Simulation summary

Within r2SCAN meta-GGA, an O atom (bonded to 1 In, 2 Ga and 1 Zn; 2.57 Å from the defect) at an O vacancy holding one H (charge -1; as H on metal; the missing O was bonded to 3 Ga and 1 Zn; nearest metals Ga at 1.5 Å, Ga at 1.8 Å, Zn at 2.2 Å, Ga at 2.4 Å and Zn at 3.4 Å) in amorphous In-Ga-Zn-O (In:Ga:Zn = 1:4:1) (remark: not checked against measurements; a learned potential made the glass; it may ionize in a larger cell; metals trap two of the electrons, and in HSE06 such forms are almost never as stable as charge +1; without the cell's charged background, about 0.2 eV higher per unit of positive charge; with the core hole its sign may differ) is found to have an initial-state O 1s binding-energy shift (relative to its element's mean in the defect-free film) of -0.14 eV and an initial-state O 1s binding-energy shift (relative to the same atom without the defect) of -0.25 eV.
An O atom (bonded to 2 In and 2 Zn; 3.33 Å from the defect) at an O vacancy with one H 3.7 Å away (charge -1; as H on metal; the missing O was bonded to 4 Zn; the metals nearest to the vacant site are Zn at 1.3 Å, Zn at 1.7 Å, Zn at 1.7 Å, Zn at 2.8 Å and In at 3.3 Å) in amorphous In-Zn oxide (In:Zn = 1:3) was studied in r2SCAN meta-GGA (remark: not checked against measurements; a learned potential made the glass; it may ionize in a larger cell; metals trap two of the electrons, and in HSE06 such forms are almost never as stable as charge +1; includes a lasting rearrangement of the glass; without the cell's charged background, about 0.2 eV higher per unit of positive charge; with the core hole its sign may differ), where its initial-state O 1s binding-energy shift (relative to its element's mean in the defect-free film) equals -0.03 eV and its initial-state O 1s binding-energy shift (relative to the same atom without the defect) equals -0.03 eV.
An O atom (bonded to 1 In and 2 Ga; 2.80 Å from the defect) at an O vacancy holding two H (charge 0; as two H on metals; the missing O was bonded to 1 In, 1 Ga and 1 Zn; nearest metals Ga at 1.7 Å, Zn at 2.0 Å, In at 2.6 Å, Zn at 3.0 Å and In at 3.6 Å) in amorphous InGaZnO4 of low density (5.24 g/cm³) was studied in r2SCAN meta-GGA (remark: not checked against measurements; a learned potential made the glass; includes a lasting rearrangement of the glass; with the core hole its sign may differ), where its initial-state O 1s binding-energy shift (relative to its element's mean in the defect-free film) equals 0.06 eV and its initial-state O 1s binding-energy shift (relative to the same atom without the defect) equals -0.02 eV.
An O atom (bonded to 3 In and 1 Zn; 3.02 Å from the defect) at an O vacancy holding two H (charge 0; as two H on metals; the missing O was bonded to 2 Ga and 1 Zn; nearest metals Ga at 1.6 Å, Ga at 2.1 Å, Zn at 2.1 Å, Ga at 3.2 Å and In at 3.5 Å) in amorphous In-Ga-Zn-O (In:Ga:Zn = 10:1:1) was studied in r2SCAN meta-GGA (remark: not checked against measurements; a learned potential made the glass; includes a lasting rearrangement of the glass; with the core hole its sign may differ), where its initial-state O 1s binding-energy shift (relative to its element's mean in the defect-free film) equals -0.05 eV and its initial-state O 1s binding-energy shift (relative to the same atom without the defect) equals 0.24 eV.
Within r2SCAN meta-GGA, an O atom (bonded to 2 In and 1 Ga; 3.61 Å from the defect) at interstitial H (charge -1; as a hydroxyl; nearest metals Ga at 2.3 Å, In at 2.7 Å, In at 2.8 Å, In at 2.9 Å and In at 3.1 Å) in amorphous In-Ga-O with In:Ga = 3:1 (remark: not checked against measurements; a learned potential made the glass; metals trap two of the electrons, and in HSE06 such forms are almost never as stable as charge +1; includes a lasting rearrangement of the glass; without the cell's charged background, about 0.2 eV higher per unit of positive charge; with the core hole its sign may differ) is found to have an initial-state O 1s binding-energy shift (relative to its element's mean in the defect-free film) of -0.35 eV and an initial-state O 1s binding-energy shift (relative to the same atom without the defect) of -0.11 eV.
An O atom (bonded to 3 Ga; 2.82 Å from the defect) at an O vacancy (charge +2; the missing O was bonded to 1 In and 2 Ga; nearest metals In at 1.9 Å, Ga at 2.0 Å, Ga at 2.6 Å, Ga at 2.7 Å and In at 3.3 Å) in amorphous In-Ga oxide (In:Ga = 1:5) was studied in r2SCAN meta-GGA (remark: not checked against measurements; a learned potential made the glass; includes a lasting rearrangement of the glass; without the cell's charged background, about 0.2 eV higher per unit of positive charge; with the core hole its sign may differ), where its initial-state O 1s binding-energy shift (relative to its element's mean in the defect-free film) equals 0.10 eV and its initial-state O 1s binding-energy shift (relative to the same atom without the defect) equals -0.32 eV.
An O atom (bonded to 2 In and 3 Zn; 3.36 Å from the defect) at interstitial H (charge -1; as a hydroxyl; nearest metals Zn at 2.5 Å, Zn at 2.5 Å, Zn at 2.6 Å, Zn at 2.7 Å and In at 2.9 Å) in amorphous In-Zn oxide (In:Zn = 1:5) was studied in r2SCAN meta-GGA (remark: not checked against measurements; a learned potential made the glass; it may ionize in a larger cell; metals trap two of the electrons, and in HSE06 such forms are almost never as stable as charge +1; includes a lasting rearrangement of the glass; without the cell's charged background, about 0.2 eV higher per unit of positive charge; with the core hole its sign may differ), where its initial-state O 1s binding-energy shift (relative to its element's mean in the defect-free film) equals 0.14 eV and its initial-state O 1s binding-energy shift (relative to the same atom without the defect) equals -0.17 eV.
An O atom (bonded to 3 In; 3.88 Å from the defect) at interstitial H (charge +1; as a hydroxyl; nearest metals In at 2.5 Å, In at 2.5 Å, In at 2.6 Å, In at 2.9 Å and Ga at 3.0 Å) in amorphous In-Ga-O with In:Ga = 2:1 was studied in r2SCAN meta-GGA (remark: not checked against measurements; a learned potential made the glass; without the cell's charged background, about 0.2 eV higher per unit of positive charge; with the core hole its sign may differ), where its initial-state O 1s binding-energy shift (relative to its element's mean in the defect-free film) equals -0.43 eV and its initial-state O 1s binding-energy shift (relative to the same atom without the defect) equals -0.03 eV.
An O atom (neighbours Ga at 1.83 Å (which has 4 O), Ga at 1.86 Å (4 O), Ga at 1.96 Å (6 O); 3.93 Å from the defect) at an O vacancy with one H 2.4 Å away (charge -1; as H on metal; the missing O was bonded to 4 Ga; the metals nearest to the vacant site are Ga at 1.2 Å, Ga at 1.5 Å, Ga at 3.2 Å, Ga at 3.4 Å and Ga at 3.4 Å) in amorphous Ga₂O₃ was studied in r2SCAN meta-GGA (remark: not checked against measurements; a learned potential made the glass; metals trap two of the electrons; without the cell's charged background, about 0.2 eV higher per unit of positive charge; with the core hole its sign may differ), where its initial-state O 1s binding-energy shift (relative to its element's mean in the defect-free film) equals -0.63 eV and its initial-state O 1s binding-energy shift (relative to the same atom without the defect) equals -0.69 eV.
Within r2SCAN meta-GGA, an O atom (bonded to 1 In and 3 Zn; 3.26 Å from the defect) at an O vacancy with one H 3.1 Å away (charge -1; as H on metal; the missing O was bonded to 1 In, 1 Ga and 2 Zn; the metals nearest to the vacant site are In at 1.7 Å, In at 2.1 Å, Zn at 2.2 Å, Ga at 2.7 Å and Zn at 3.2 Å) in amorphous In-Ga-Zn-O (In:Ga:Zn = 1:1:2) (remark: not checked against measurements; a learned potential made the glass; metals trap two of the electrons, and in HSE06 such forms are almost never as stable as charge +1; includes a lasting rearrangement of the glass; without the cell's charged background, about 0.2 eV higher per unit of positive charge; with the core hole its sign may differ) is found to have an initial-state O 1s binding-energy shift (relative to its element's mean in the defect-free film) of -0.05 eV and an initial-state O 1s binding-energy shift (relative to the same atom without the defect) of 0.09 eV.
An O atom (neighbours In at 2.10 Å (which has 5 O), In at 2.11 Å (6 O), In at 2.11 Å (5 O); 3.02 Å from the defect) at an O vacancy holding one H (charge -1; as H on metal; the missing O was bonded to 2 In and 1 Ga; nearest metals In at 1.9 Å, In at 2.1 Å, Ga at 2.4 Å, Ga at 3.3 Å and Ga at 3.4 Å) in amorphous In-Ga-Zn-O (In:Ga:Zn = 3:2:1) was studied in r2SCAN meta-GGA (remark: not checked against measurements; a learned potential made the glass; it may ionize in a larger cell; metals trap two of the electrons, and in HSE06 such forms are almost never as stable as charge +1; without the cell's charged background, about 0.2 eV higher per unit of positive charge; with the core hole its sign may differ), where its initial-state O 1s binding-energy shift (relative to its element's mean in the defect-free film) equals -0.88 eV and its initial-state O 1s binding-energy shift (relative to the same atom without the defect) equals -1.02 eV.
An O atom (bonded to 1 In, 1 Ga and 1 Zn; 3.67 Å from the defect) at interstitial H (charge +1; as a hydroxyl; nearest metals Ga at 2.5 Å, In at 2.6 Å, In at 2.8 Å, In at 2.8 Å and In at 3.1 Å) in amorphous In-Ga-Zn-O (In:Ga:Zn = 2:3:1) was studied in r2SCAN meta-GGA (remark: not checked against measurements; a learned potential made the glass; without the cell's charged background, about 0.2 eV higher per unit of positive charge; with the core hole its sign may differ), where its initial-state O 1s binding-energy shift (relative to its element's mean in the defect-free film) equals -0.06 eV and its initial-state O 1s binding-energy shift (relative to the same atom without the defect) equals -0.06 eV.
An O atom (bonded to 2 In, 1 Ga and 1 Zn; 2.87 Å from the defect) at an O vacancy holding one H (charge -1; as H on metal; the missing O was bonded to 3 In and 1 Zn; nearest metals In at 1.8 Å, In at 2.1 Å, Zn at 2.2 Å, In at 2.3 Å and Ga at 3.2 Å) in amorphous In-Ga-Zn-O (In:Ga:Zn = 2:1:1) was studied in r2SCAN meta-GGA (remark: not checked against measurements; a learned potential made the glass; it may ionize in a larger cell; metals trap two of the electrons, and in HSE06 such forms are almost never as stable as charge +1; without the cell's charged background, about 0.2 eV higher per unit of positive charge; with the core hole its sign may differ), where its initial-state O 1s binding-energy shift (relative to its element's mean in the defect-free film) equals 0.34 eV and its initial-state O 1s binding-energy shift (relative to the same atom without the defect) equals -0.05 eV.
An O atom (bonded to 1 Ga and 3 Zn; 2.84 Å from the defect) at an O vacancy holding one H (charge +1; as H on metal; the missing O was bonded to 2 Ga and 2 Zn; nearest metals Zn at 1.7 Å, Ga at 1.9 Å, Ga at 2.3 Å, Zn at 2.4 Å and Ga at 3.4 Å) in amorphous In-Ga-Zn-O (In:Ga:Zn = 1:3:2) was studied in r2SCAN meta-GGA (remark: not checked against measurements; a learned potential made the glass; without the cell's charged background, about 0.2 eV higher per unit of positive charge; with the core hole its sign may differ), where its initial-state O 1s binding-energy shift (relative to its element's mean in the defect-free film) equals -0.30 eV and its initial-state O 1s binding-energy shift (relative to the same atom without the defect) equals 0.13 eV.
An O atom (bonded to 4 In; 3.12 Å from the defect) at an O vacancy (charge 0; the missing O was bonded to 2 In and 2 Zn; nearest metals In at 1.7 Å, Zn at 1.7 Å, In at 2.4 Å, Zn at 2.7 Å and Zn at 3.1 Å) in amorphous In-Ga-Zn-O (In:Ga:Zn = 5:1:6) was studied in r2SCAN meta-GGA (remark: not checked against measurements; a learned potential made the glass; with the core hole its sign may differ), where its initial-state O 1s binding-energy shift (relative to its element's mean in the defect-free film) equals -0.14 eV and its initial-state O 1s binding-energy shift (relative to the same atom without the defect) equals 0.07 eV.
An O atom (bonded to 3 Zn; 3.15 Å from the defect) at interstitial H (charge -1; as H on metal; nearest metals Zn at 1.7 Å, Zn at 1.7 Å, Zn at 2.6 Å, Ga at 2.7 Å and Zn at 2.7 Å) in amorphous Ga-Zn-O with Ga:Zn = 1:2 was studied in r2SCAN meta-GGA (remark: not checked against measurements; a learned potential made the glass; usually not the lowest form at this charge; without the cell's charged background, about 0.2 eV higher per unit of positive charge; with the core hole its sign may differ), where its initial-state O 1s binding-energy shift (relative to its element's mean in the defect-free film) equals -0.42 eV and its initial-state O 1s binding-energy shift (relative to the same atom without the defect) equals -0.16 eV.